- ZB gallium monoarsenide, vacancy–tellurium complex (Vac_{Ga}–Te_{As}), charge 0, spin 1, about C3v symmetry, nucleus: As with 4 Ga at 2.45 to 2.47 Å, 4.11 Å from the atom with the most spin, mean of 3 alike: DD-PBE0 on HSE06 geometries (remark: the ground state is unsure; probably depends on the cell's size; the isotropic part lacks core polarization) isotropic ⁷⁵As hyperfine coupling a 3.21 MHz, axial ⁷⁵As hyperfine coupling b (A∥ = a + 2b) 6.17 MHz